{"compound": "ScNbO4", "space_group": "Cmmm", "system": "-1.6% uniaxial strain along [100]", "method": "PBEsol", "lowest zone-center optical phonon frequency (negative if imaginary) [1/cm]": -137.4, "orientationally averaged electronic relative permittivity ε_r,∞": 5.815, "isotropically averaged refractive index n(λ → ∞)": 2.411}
{"compound": "CrIrTe", "space_group": "Cmcm, orthorhombic", "method": "HSE06+D3(BJ)", "lowest zone-center optical phonon frequency (negative if imaginary) [1/cm]": 84.21}
{"compound": "CdHg3STe3", "space_group": "Amm2, orthorhombic", "method": "MACE-MPA-0 (machine-learned potential)", "lowest zone-center optical phonon frequency (negative if imaginary) [1/cm]": 20.85}
{"compound": "Nb2Hf2C3", "space_group": "R3m, rhombohedral", "method": "MACE-MPA-0 (machine-learned potential)", "lowest zone-center optical phonon frequency (negative if imaginary) [1/cm]": 69.06}
{"compound": "rhombohedral barium metatitanate", "method": "PBEsol", "lowest zone-center optical phonon frequency (negative if imaginary) [1/cm]": 164.2, "orientationally averaged electronic relative permittivity ε_r,∞": 5.996, "isotropically averaged refractive index n(λ → ∞)": 2.449, "optical anisotropy Δn (n_e − n_o)": -0.092, "experiment": "BaTiO3 (P4mm): electronic permittivity = 5.76 (square of refractive index), size of the birefringence = 0.064 (single crystal, at 600 nm); BaTiO3 (perovskite, P4mm): refractive index = 2.4"}
{"compound": "CuAl8", "space_group": "I4/mmm, tetragonal", "method": "PBEsol", "lowest zone-center optical phonon frequency (negative if imaginary) [1/cm]": 85.85}
{"compound": "GaPd6Te", "space_group": "P4/mmm, tetragonal", "method": "HSE06", "lowest zone-center optical phonon frequency (negative if imaginary) [1/cm]": 43.17}
{"compound": "Rh7Al", "space_group": "Fm-3m, cubic", "method": "PBEsol", "lowest zone-center optical phonon frequency (negative if imaginary) [1/cm]": 124.2}
{"compound": "Ir3Co4Ag", "space_group": "Cm", "method": "PET-OMat-S (machine-learned potential)", "lowest zone-center optical phonon frequency (negative if imaginary) [1/cm]": 74.14}
{"compound": "AgIn5", "space_group": "I4/mcm", "method": "PBEsol", "lowest zone-center optical phonon frequency (negative if imaginary) [1/cm]": 33.51}
{"compound": "C4H7N3Te2", "space_group": "P21/c", "method": "rVV10", "lowest zone-center optical phonon frequency (negative if imaginary) [1/cm]": 19.22}
{"compound": "Hf5RhNi4", "space_group": "P4/mmm", "method": "MACE-MPA-0 (machine-learned potential)", "lowest zone-center optical phonon frequency (negative if imaginary) [1/cm]": 34.53}
{"compound": "CsRbH2Cl4", "space_group": "I422, tetragonal", "method": "MACE-MPA-0 (machine-learned potential)", "lowest zone-center optical phonon frequency (negative if imaginary) [1/cm]": 32.44}
{"compound": "Ag3LaAs2", "space_group": "P-3m1", "method": "PET-MAD-S 1.6 (machine-learned potential)", "lowest zone-center optical phonon frequency (negative if imaginary) [1/cm]": 67.18}
{"compound": "Cs2TeAt6", "space_group": "I4/mmm", "method": "PET-MAD-S 1.6 (machine-learned potential)", "lowest zone-center optical phonon frequency (negative if imaginary) [1/cm]": 24.16}
{"compound": "KMn2F7", "space_group": "Cmmm", "method": "PET-OMat-S (machine-learned potential)", "lowest zone-center optical phonon frequency (negative if imaginary) [1/cm]": -106.3}